First-principles data

Q: What does rVV10 give for a neutral Sn vacancy (site 5 of 5) in ordered Sn2.5Ge0.5C2 (Cm, monoclinic) (calculated in a cell of 30 atoms)?
A: The near-Fermi-level density of states (DOS, window half-width ≈ 0.4 eV) is 0.263 states/eV per atom.

Q: What does AM05 give for ZrSnTe (zirconium tin telluride) (P4/nmm, tetragonal)?
A: The near-Fermi-level density of states (DOS, window half-width ≈ 0.4 eV) is 0.277 states/eV per atom.

Q: What does PBE+D3(BJ) give for a Sb-on-Ta substitution in MoTaSe2S2 (P-6m2, hexagonal) (x_Sb = 25%) (remark: doubtful: the average over energy may be far from the value at the Fermi level itself, and can even change the other way)?
A: The near-Fermi-level density of states (DOS, window half-width ≈ 0.4 eV) is 0.306 states/eV per atom.

Q: What does DFT (r2SCAN) give for a neutral W vacancy in K2PtCl6-type Rb2WCl6 (calculated in a cell of 36 atoms) (remark: doubtful)?
A: The near-Fermi-level density of states (DOS, window half-width ≈ 0.4 eV) is 0.459 states/eV per atom.